We ran GGA-PBEsol on a (10-10) film of CrRh2 (about 12 Å thick) and found that its electronic DOS in a window of about ±0.2 eV centered on the Fermi energy is 1.262 states/eV per atom, its electron spin polarization in an energy window around E_F is 8.90 % and its max. atomic spin moment m_s is 2.264 μ_B.
We ran r²SCAN on La3RuTe [C2/m, monoclinic] and found that its electronic DOS in a window of about ±0.2 eV centered on the Fermi energy is 0.604 states/eV per atom.
We ran HISS+SOC on the (11-20) surface of TaVMoC2 [R3m] (4.5 Å film) and found that its electronic DOS in a window of about ±0.2 eV centered on the Fermi energy is 0.290 states/eV per atom.
When CoAuCu4Sn6(10-10) [P-3m1, trigonal] (thickness t = 3.5 Å) is calculated with GGA-PBEsol, the electronic DOS in a window of about ±0.2 eV centered on the Fermi energy is 0.723 states/eV per atom and the electron spin polarization in an energy window around E_F is -22.44 %.
We ran HSE on Co6Al5Ge(010) [Cmmm, orthorhombic] (thickness t = 6.0 Å) and found that its electronic DOS in a window of about ±0.2 eV centered on the Fermi energy is 0.322 states/eV per atom, its electron spin polarization in an energy window around E_F is 6.54 % and its max. atomic spin moment m_s is 1.335 μ_B.
We ran GGA-PBEsol on AgCu6(010) [Immm, orthorhombic] (thickness t = 3.5 Å) (remark: doubtful) and found that its electronic DOS in a window of about ±0.2 eV centered on the Fermi energy is 0.369 states/eV per atom.
We ran r²SCAN+rVV10 on Ru2CoCuAl2(110) [P4/mmm, tetragonal] (thickness t = 8.2 Å) and found that its electronic DOS in a window of about ±0.2 eV centered on the Fermi energy is 0.919 states/eV per atom.
When Y4Ag [I4/mmm, tetragonal] is calculated with OFR2, the electronic DOS in a window of about ±0.2 eV centered on the Fermi energy is 1.533 states/eV per atom.
When MgB(11-20) [R-3m, rhombohedral] (thickness t = 7.8 Å) is calculated with HSE, the electronic DOS in a window of about ±0.2 eV centered on the Fermi energy is 0.233 states/eV per atom.
We ran LDA on Sc4NiCu2Ga(11-20) [R-3m, rhombohedral] (thickness t = 11.4 Å) and found that its electronic DOS in a window of about ±0.2 eV centered on the Fermi energy is 0.842 states/eV per atom.
When Hf2TiNi [P4/mmm, tetragonal] is calculated with LDA, the electronic DOS in a window of about ±0.2 eV centered on the Fermi energy is 1.062 states/eV per atom and the Fermi velocity averaged over the Fermi surface is 2.783 10⁵ m/s.
When the (110) surface of CrB-type YGe [Cmcm] (15.8 Å film) is calculated with HSE12s+SOC, the electronic DOS in a window of about ±0.2 eV centered on the Fermi energy is 0.547 states/eV per atom.